[r²SCAN+rVV10] NbOCl2F (100) surface (space group Cmc2_1): IE (semilocal DFT) = 8.45 eV, electron affinity E_ea calculated with a semilocal XC functional = 6.45 eV
[r²SCAN+rVV10] monoclinic Cu2SiS3 (010) surface (space group Cc): IE (semilocal DFT) = 5.37 eV, electron affinity E_ea calculated with a semilocal XC functional = 3.72 eV
[r²SCAN+rVV10] TaS2Cl2 (001) surface (space group P-1): IE (semilocal DFT) = 5.49 eV, electron affinity E_ea calculated with a semilocal XC functional = 3.86 eV
[r²SCAN+rVV10] NbMoO5Cl (001) surface (space group P2_1/m): IE (semilocal DFT) = 8.60 eV, electron affinity E_ea calculated with a semilocal XC functional = 6.55 eV
[r²SCAN+rVV10] potassium metaarsenite (100) surface (space group Pbcm): IE (semilocal DFT) = 5.87 eV, electron affinity E_ea calculated with a semilocal XC functional = 1.75 eV
[DFT-r2SCAN] InAlSiSe4 (space group I222), (110) surface: IE (semilocal DFT) = 5.46 eV, electron affinity E_ea calculated with a semilocal XC functional = 2.82 eV
[DFT-r2SCAN] 2H-carborundum (10-10) surface (space group P6_3mc): IE (semilocal DFT) = 5.81 eV, electron affinity E_ea calculated with a semilocal XC functional = 3.16 eV; vs measured: SiC (6H, P63mc): electron affinity = 3.8 eV; SiC (cubic, F-43m): ionisation energy = 7 eV (photoemission threshold)
[r²SCAN+rVV10] ordered Ga0.5Al0.5Se (11-20) surface (space group R3m): IE (semilocal DFT) = 4.95 eV, electron affinity E_ea calculated with a semilocal XC functional = 3.57 eV
[r²SCAN+rVV10] chalcopyrite silver gallium disulfide (110) surface: IE (semilocal DFT) = 6.06 eV, electron affinity E_ea calculated with a semilocal XC functional = 4.42 eV
[r²SCAN+rVV10] HgSO4 (space group Pmn21), (010) surface: IE (semilocal DFT) = 7.42 eV, electron affinity E_ea calculated with a semilocal XC functional = 5.33 eV
[r²SCAN+rVV10] gallium antimonate (100) surface (space group I4_1md): IE (semilocal DFT) = 8.21 eV, electron affinity E_ea calculated with a semilocal XC functional = 6.44 eV
[r²SCAN+rVV10] LiBiCr2O8 (space group C2), (001) surface: IE (semilocal DFT) = 7.20 eV, electron affinity E_ea calculated with a semilocal XC functional = 5.05 eV